1. Bi2Ca (Cmcm, orthorhombic): r2SCAN+rVV10 small-sphere absorption in water over the 400–700 nm range 18 μm²/μm³, small-sphere absorption in water over the 700–1350 nm range 4.4 μm²/μm³
2. Ni8TiY3 (R3m, rhombohedral): r2SCAN small-sphere absorption in water over the 400–700 nm range 15 μm²/μm³, small-sphere absorption in water over the 700–1350 nm range 3.5 μm²/μm³
3. GeTeTh (I4/mmm, tetragonal): r2SCAN+rVV10 small-sphere absorption in water over the 400–700 nm range 8.3 μm²/μm³, small-sphere absorption in water over the 700–1350 nm range 9.0 μm²/μm³
4. B4Nb2Ti (Immm, orthorhombic): r2SCAN small-sphere absorption in water over the 400–700 nm range 12 μm²/μm³, small-sphere absorption in water over the 700–1350 nm range 5.0 μm²/μm³
5. BaLa3Ru (C2/m, monoclinic): r2SCAN small-sphere absorption in water over the 400–700 nm range 20 μm²/μm³, small-sphere absorption in water over the 700–1350 nm range 6.5 μm²/μm³
6. Ni2PdSn4 (R-3m, rhombohedral): r2SCAN small-sphere absorption in water over the 400–700 nm range 13 μm²/μm³, small-sphere absorption in water over the 700–1350 nm range 5.2 μm²/μm³
7. MgPt3Sr2Zn4 (P-4m2, tetragonal): r2SCAN small-sphere absorption in water over the 400–700 nm range 24 μm²/μm³, small-sphere absorption in water over the 700–1350 nm range 5.3 μm²/μm³
8. AlAu7Zn2 (P3m1, trigonal): r2SCAN small-sphere absorption in water over the 400–700 nm range 24 μm²/μm³, small-sphere absorption in water over the 700–1350 nm range 1.1 μm²/μm³
9. LaLiTl2 (Fm-3m, cubic): r2SCAN small-sphere absorption in water over the 400–700 nm range 20 μm²/μm³, small-sphere absorption in water over the 700–1350 nm range 5.0 μm²/μm³
10. AuGe2Sr2 (C2/m, monoclinic): r2SCAN small-sphere absorption in water over the 400–700 nm range 15 μm²/μm³, small-sphere absorption in water over the 700–1350 nm range 6.7 μm²/μm³
11. TbPtIn (P-62m): r2SCAN small-sphere absorption in water over the 400–700 nm range 15 μm²/μm³, small-sphere absorption in water over the 700–1350 nm range 7.3 μm²/μm³
12. Ca3ScZn4 (P4/mmm): r2SCAN small-sphere absorption in water over the 400–700 nm range 28 μm²/μm³, small-sphere absorption in water over the 700–1350 nm range 7.3 μm²/μm³
13. Co4Zn5 (I4/mmm, tetragonal): r2SCAN small-sphere absorption in water over the 400–700 nm range 16 μm²/μm³, small-sphere absorption in water over the 700–1350 nm range 6.9 μm²/μm³
14. FrHPo (Amm2, orthorhombic): r2SCAN+rVV10 small-sphere absorption in water over the 400–700 nm range 29 μm²/μm³, small-sphere absorption in water over the 700–1350 nm range 0.67 μm²/μm³
15. AuNbS2 (P6_3/mmc, hexagonal): r2SCAN small-sphere absorption in water over the 400–700 nm range 9.1 μm²/μm³, small-sphere absorption in water over the 700–1350 nm range 2.3 μm²/μm³
16. Ir4Zn3Zr2 (C2/m, monoclinic): r2SCAN small-sphere absorption in water over the 400–700 nm range 12 μm²/μm³, small-sphere absorption in water over the 700–1350 nm range 4.3 μm²/μm³